## trigonal Ag2IrY3 (P-3m1, trigonal), (10-10) face, film thickness 17.1 Å
r²SCAN results
γ_surf: 1.15 J/m²

## orthorhombic AlB3N3P (Imm2, orthorhombic)
r2SCAN+D3(BJ) results
unit-cell edge length a: 2.518 Å
lattice constant b: 7.365 Å
lattice parameter c: 12.79 Å
calculated density: 1.854 g cm⁻³
⟨dNN⟩: 1.555 Å
average distance d_avg from Al to the 5 nearest atoms: 1.946 Å

## RbK2SnSb3 (Cm), (010) surface, 6.5 Å film
HISS+SOC results
calculated lowest direct bandgap: 0.178 eV

## orthorhombic WYC2 (Pnma, orthorhombic), (110) face, film thickness 4.3 Å
mTASK results
average DOS within approximately ±0.2 eV of the Fermi level: 0.219 states/eV per atom